## CrNbCN (R3m, rhombohedral)
r²SCAN results
density of states within about 0.2 eV of the Fermi level: 0.176 states/eV per atom
mean Fermi velocity: 5.532 10⁵ m/s
spin polarisation near the Fermi level: -95.53 %
largest spin moment on one atom: 2.438 μB

## Pd6GeSi2 (P-6), -1.5% uniaxial strain along [0001]
GGA-PBE results
density of states within about 0.2 eV of the Fermi level: 0.220 states/eV per atom
energy relative to the unstrained cell: 0.729 meV/atom
uniaxial stress, positive in tension: -0.930 GPa

## CuGaO₂ (copper gallium oxide) (R3m, rhombohedral)
r2SCAN+D4 results
density of states within about 0.2 eV of the Fermi level: 0.363 states/eV per atom
mean Fermi velocity: 1.707 10⁵ m/s

## Zn₄CI₄ (I4/mmm, tetragonal)
GGA-PBE results
density of states within about 0.2 eV of the Fermi level: 0.288 states/eV per atom

## In₂O (indium suboxide) (Pn3̄m, cubic)
AM05 results
density of states within about 0.2 eV of the Fermi level: 0.546 states/eV per atom
elastic constant C11: 69.09 GPa
elastic constant C12: 45.40 GPa
elastic constant C44: -10.03 GPa

## B2 CuZr, -1% strain applied along the [110] axis
GGA-PBEsol results
density of states within about 0.2 eV of the Fermi level: 1.337 states/eV per atom
mean Fermi velocity: 3.072 10⁵ m/s
energy relative to the unstrained cell: 0.055 meV/atom
uniaxial stress, positive in tension: -0.505 GPa

## Pt₂Si (diplatinum silicide) (P6₃/mmc, hexagonal), pressurized to 20 GPa
rSCAN results
density of states within about 0.2 eV of the Fermi level: 0.401 states/eV per atom

## TiSi (Cmmm), -1.5% biaxial strain in the (001) plane
SCAN results
density of states within about 0.2 eV of the Fermi level: 0.487 states/eV per atom

## Nb₂SeTe₃, atomically thin sheet, -0.8% uniaxial strain along the shortest lattice vector
WC results
density of states within about 0.2 eV of the Fermi level: 0.912 states/eV per atom

## RuCo₃Si₄ (R3, rhombohedral)
GGA-PBEsol results
density of states within about 0.2 eV of the Fermi level: 0.618 states/eV per atom
spin polarisation near the Fermi level: -33.76 %
largest spin moment on one atom: 0.249 μB

## WMo₂CrN₄ (P3m1, trigonal), -4.5% uniaxial deformation along [0001], cell otherwise fixed
GGA-PBEsol results
density of states within about 0.2 eV of the Fermi level: 0.485 states/eV per atom
energy relative to the unstrained cell: 55.01 meV/atom
uniaxial stress, positive in tension: -43.05 GPa

## MoZrN₂ (P6̄m2, hexagonal)
LAK results
density of states within about 0.2 eV of the Fermi level: 0.275 states/eV per atom
mean Fermi velocity: 2.415 10⁵ m/s